Calculated properties

C3GeSi4 (space group I-42m, No. 121), under uniaxial strain of +1% in the [110] direction | vdW-DF3-opt2 (remark: doubtful: the gap is so narrow that the bands may be crossed or inverted) | calculated smallest direct gap 0.115 eV
AsB2Sb (space group R3m, No. 160) | DFT (LDA) | calculated smallest direct gap 1.132 eV
InAl3P3As (space group Pmm2) | BEEF-vdW | calculated smallest direct gap 1.743 eV
Ba2O7P2 (space group C2/m, No. 12), at the lattice parameters of Sr2P2O7 | AM05 | calculated smallest direct gap 5.115 eV